Calculated properties

When Ba3 O5 P2 Sc2 V2 (space group I4/mmm) is calculated with r2SCAN, the largest site-resolved magnetic moment is 1.55 μB, the μ_0M is 0.00 T and the ferromagnetic stabilization energy relative to the lowest competing magnetic order is -78 meV per magnetic atom. When Ga2 Hf2 Nb1 Ti1 (space group P3̄m1) is calculated with r2SCAN, the largest site-resolved magnetic moment is 0.71 μB, the μ_0M is 0.00 T, the abs((N_↑ − N_↓)/(N_↑ + N_↓)) at E_F is 0.00 % and the ferromagnetic stabilization energy relative to the lowest competing magnetic order is -6 meV per magnetic atom.